Computed values

amorphous In-Ga oxide (In:Ga = 1:1), O atom (bonded to 3 Ga; 2.73 Å from the defect) at interstitial H (charge -1; as H on metal; nearest metals Ga at 1.7 Å, In at 2.0 Å, Ga at 2.7 Å, In at 3.3 Å and In at 3.3 Å)
functional: r²SCAN
remark: not checked against measurements; a learned potential made the glass; usually not the lowest form at this charge; without the cell's charged background, about 0.2 eV higher per unit of positive charge; with the core hole its sign may differ
initial-state O 1s binding-energy shift (relative to its element's mean in the defect-free film): 0.04 eV
initial-state O 1s binding-energy shift (relative to the same atom without the defect): -0.11 eV

periodic stack of TiO2 and GeO2 (100) layers sharing one rutile lattice, period: 5 + 1 cation planes, stress: zero, space group: P2/m
functional: GGA-PBEsol
remark: not checked against measurements
lowest zone-center optical phonon (36-atom cell, no LO-TO splitting): 60 cm-1
highest zone-center optical phonon (36-atom cell, no LO-TO splitting): 798 cm-1

a-Ta2O5 with a surface OH coverage of 4.7 per nm², reaction [C2H3O2]* + HfCl4 → Cl* + [C2H3O2]HfCl3* at a full inhibitor layer of acetic acid (bound by AcOH + OH* → C2H3O2* + H2O; 3.9 per nm²), less one molecule per cell,, 1.27 nm² periodic slab, gas held at 10 Pa
functional: transition-state theory on r2SCAN+rVV10
remark: not checked against measurements; from a constrained structure, not a true saddle; in the adsorbed product the ligand only bridges to the surface; one patch of a glass that a learned potential made; the product can fall back, so it assumes a further step that takes 1 s; the slab has a lower form; with estimated vibrations
log10 of the net rate per site in s⁻¹, ignoring competing reactions (150 °C): 0.2
log10 of the net rate per site in s⁻¹, ignoring competing reactions (250 °C): 0.2
log10 of the net rate per site in s⁻¹, ignoring competing reactions (350 °C): 0.1

rhodium monotelluride (No. 194)
functional: r2SCAN + Boltzmann transport
remark: this method missed its lab check
phonon-limited resistivity at 673 K (along a): 63.6 μΩ cm
phonon-limited resistivity at 673 K (along c): 50.2 μΩ cm
phonon-limited resistivity at 673 K (averaged over directions): 58.4 μΩ cm

In-Ga-Zn oxide (amorphous, 3:2:1 metal atomic ratio), Ga atom (bonded to 5 O; 3.98 Å from the defect) at interstitial H (charge +1; as a hydroxyl; nearest metals In at 2.4 Å, In at 2.6 Å, Ga at 2.6 Å, Ga at 2.6 Å and Zn at 2.7 Å)
functional: LAK on r2SCAN geometries
remark: such values missed their lab check; a learned potential made the glass
quadrupole coupling C_Q of ⁷¹Ga: 21.1 MHz

gas-phase reaction TiCl4 + HF → TiFCl3 + HCl
functional: r2SCAN-D4//PBE0-D3(BJ)
remark: not checked against measurements
reaction enthalpy at 298 K: -26.6 kJ/mol

gaseous Zr(NH2)2, name: diamidozirconium
functional: ωB97M-V//ωB97X-D3(BJ)
remark: not checked against measurements; a ground state's spin is unsure; spin-contaminated
adiabatic ionization energy: 5.98 eV
vertical electron affinity: 0.36 eV
adiabatic electron affinity: 0.49 eV

(2×1)-reconstructed Si0.5Ge0.5(100) surface with every dimer atom capped by a single H, after adsorbing 6.5 × 10¹⁴ O atoms/cm², reaction 1/2 O2(g) → O(surface), in-plane supercell area: 1.23 nm2
functional: RPBE//r2SCAN+rVV10
remark: r2SCAN+rVV10 missed its lab check on metals; a rebuilt layer, which a real surface needn't reach; one random arrangement of the alloy
mean reaction energy (from zero up to this coverage): -3.17 eV
mean reaction energy (from 3.3 per nm² up to this coverage): -3.18 eV